First-principles data

* Ti2NbGe2Si4 (C222): r2SCAN meta-GGA crystallographic density D_x 5.579 g/cm3, average nearest-neighbour interatomic distance 2.567 Å, lattice parameter a 4.811 Å, b-axis lattice constant 8.324 Å, unit-cell edge length c 6.634 Å, mean distance between the niobium site and the 10 closest atoms 2.725 Å